Simulation summary

hydroxylated α-cristobalite SiO2(101) (single silanols, 4.9 OH/nm²), In atom (in Cl3HHfInO2; bonded to 2 O, and to 2 O of the surface) of the adsorbed product of the step In-O-H* + HfCl4 → In-O-HfCl3* + HCl (earlier: InMe3 binds at O-H and loses Me as CH4, then H2O replaces the grafted group's Me with OH, releasing CH4 (twice)), surface coverage 0.61 nm⁻² by PBEsol ΔSCF on r²SCAN+rVV10 geometries (remark: its lab check passed, but had no case like this; its calibration, in a metal, may not carry over; the product may have lower forms) → binding energy Eb of the indium 3d5/2 level with respect to the vacuum level of the surface without adsorbates (calibrated to one measured line) 451.37 eV
elementary step SiClI2* → SiClI* + I* over the silicon-terminated (021) facet of C49-phase TiSi2 (axis convention a < c < b) by rev-vdW-DF2 (remark: this method missed its lab check; the surface itself rearranges; an adsorbate has partly split; the barrier may be far too high, as the path may not begin at the reactant's lowest pose) → ETS − EIS, with the adsorbed reactant as initial state 0.52 eV